First-principles data

| formula | space group | method | result |
|---|---|---|---|
| Ag2NiInF8 | No. 10 | r2SCAN+U | In a-axis RMS displacement at 298 K 0.120 Å; root mean square displacement (RMSD) of In along the crystallographic b axis at 298 K 0.089 Å; √⟨u_c²⟩ of In at 298 K 0.116 Å; F a-axis RMS displacement at 298 K 0.173 Å; root mean square displacement (RMSD) of F along the crystallographic b axis at 298 K 0.126 Å; √⟨u_c²⟩ of F at 298 K 0.167 Å |
| Dy2TiO5 | No. 62 | DFT-r2SCAN | Dy a-axis RMS displacement at 298 K 0.066 Å; root mean square displacement (RMSD) of Dy along the crystallographic b axis at 298 K 0.059 Å; √⟨u_c²⟩ of Dy at 298 K 0.064 Å; Ti a-axis RMS displacement at 298 K 0.058 Å; root mean square displacement (RMSD) of Ti along the crystallographic b axis at 298 K 0.059 Å; √⟨u_c²⟩ of Ti at 298 K 0.059 Å |
| K2Sn(OH)6 | R-3 | DFT-r2SCAN | √⟨u_c²⟩ of H at 298 K 0.164 Å; rms vibrational amplitude of hydrogen in a direction perpendicular to c at 298 K 0.162 Å |
| potassium hexafluorophosphate | No. 148 | DFT-r2SCAN | √⟨u_c²⟩ of K at 298 K 0.145 Å; rms vibrational amplitude of potassium in a direction perpendicular to c at 298 K 0.164 Å; √⟨u_c²⟩ of P at 298 K 0.133 Å; rms vibrational amplitude of phosphorus in a direction perpendicular to c at 298 K 0.122 Å; √⟨u_c²⟩ of F at 298 K 0.177 Å; rms vibrational amplitude of fluorine in a direction perpendicular to c at 298 K 0.161 Å |
| Ca3Ag2Al7 | R-3m | DFT-r2SCAN | √⟨u_c²⟩ of Ca at 298 K 0.100 Å; rms vibrational amplitude of calcium in a direction perpendicular to c at 298 K 0.091 Å; √⟨u_c²⟩ of Ag at 298 K 0.082 Å; rms vibrational amplitude of silver in a direction perpendicular to c at 298 K 0.111 Å; √⟨u_c²⟩ of Al at 298 K 0.089 Å; rms vibrational amplitude of aluminum in a direction perpendicular to c at 298 K 0.092 Å |
| Y3MnGaS7 | No. 173 | DFT-r2SCAN | √⟨u_c²⟩ of Y at 298 K 0.092 Å; rms vibrational amplitude of yttrium in a direction perpendicular to c at 298 K 0.092 Å; √⟨u_c²⟩ of Mn at 298 K 0.094 Å; rms vibrational amplitude of manganese in a direction perpendicular to c at 298 K 0.101 Å; √⟨u_c²⟩ of Ga at 298 K 0.077 Å; rms vibrational amplitude of gallium in a direction perpendicular to c at 298 K 0.092 Å |
| Zn(NH3)CO3 | Pna21 | r2SCAN+rVV10 | H a-axis RMS displacement at 298 K 0.237 Å; root mean square displacement (RMSD) of H along the crystallographic b axis at 298 K 0.241 Å; √⟨u_c²⟩ of H at 298 K 0.231 Å |
| Nb4AlC3 MAX phase | - | DFT-r2SCAN | √⟨u_c²⟩ of Nb at 298 K 0.050 Å; rms vibrational amplitude of niobium in a direction perpendicular to c at 298 K 0.049 Å; √⟨u_c²⟩ of Al at 298 K 0.060 Å; rms vibrational amplitude of aluminum in a direction perpendicular to c at 298 K 0.097 Å; √⟨u_c²⟩ of C at 298 K 0.060 Å; rms vibrational amplitude of carbon in a direction perpendicular to c at 298 K 0.058 Å |
| MgZnS2 | No. 31 | DFT-r2SCAN | S a-axis RMS displacement at 298 K 0.098 Å; root mean square displacement (RMSD) of S along the crystallographic b axis at 298 K 0.097 Å; √⟨u_c²⟩ of S at 298 K 0.100 Å |
| AgBi2S3Cl | No. 11 | DFT-r2SCAN | S a-axis RMS displacement at 298 K 0.124 Å; root mean square displacement (RMSD) of S along the crystallographic b axis at 298 K 0.109 Å; √⟨u_c²⟩ of S at 298 K 0.116 Å; Cl a-axis RMS displacement at 298 K 0.145 Å; root mean square displacement (RMSD) of Cl along the crystallographic b axis at 298 K 0.129 Å; √⟨u_c²⟩ of Cl at 298 K 0.134 Å |
| YBiFe2O6 | R3 | r2SCAN+U | √⟨u_c²⟩ of O at 298 K 0.090 Å; rms vibrational amplitude of oxygen in a direction perpendicular to c at 298 K 0.081 Å |
| Pr3Si2O8Cl | No. 15 | DFT-r2SCAN | Pr a-axis RMS displacement at 298 K 0.074 Å; root mean square displacement (RMSD) of Pr along the crystallographic b axis at 298 K 0.073 Å; √⟨u_c²⟩ of Pr at 298 K 0.068 Å; Si a-axis RMS displacement at 298 K 0.072 Å; root mean square displacement (RMSD) of Si along the crystallographic b axis at 298 K 0.065 Å; √⟨u_c²⟩ of Si at 298 K 0.062 Å |
| Zr3Pd4Bi4 | No. 121 | DFT-r2SCAN | √⟨u_c²⟩ of Zr at 298 K 0.076 Å; rms vibrational amplitude of zirconium in a direction perpendicular to c at 298 K 0.076 Å; √⟨u_c²⟩ of Pd at 298 K 0.084 Å; rms vibrational amplitude of palladium in a direction perpendicular to c at 298 K 0.083 Å; √⟨u_c²⟩ of Bi at 298 K 0.082 Å; rms vibrational amplitude of bismuth in a direction perpendicular to c at 298 K 0.083 Å |
| Zn2MnTa2O8 | No. 15 | r2SCAN+U | Ta a-axis RMS displacement at 298 K 0.068 Å; root mean square displacement (RMSD) of Ta along the crystallographic b axis at 298 K 0.066 Å; √⟨u_c²⟩ of Ta at 298 K 0.061 Å; O a-axis RMS displacement at 298 K 0.087 Å; root mean square displacement (RMSD) of O along the crystallographic b axis at 298 K 0.081 Å; √⟨u_c²⟩ of O at 298 K 0.080 Å |
| Co5SbO8 | No. 15 | r2SCAN+U | O a-axis RMS displacement at 298 K 0.076 Å; root mean square displacement (RMSD) of O along the crystallographic b axis at 298 K 0.075 Å; √⟨u_c²⟩ of O at 298 K 0.074 Å |
| Cu3NbSe3S | No. 160 | DFT-r2SCAN | √⟨u_c²⟩ of S at 298 K 0.091 Å; rms vibrational amplitude of sulfur in a direction perpendicular to c at 298 K 0.104 Å |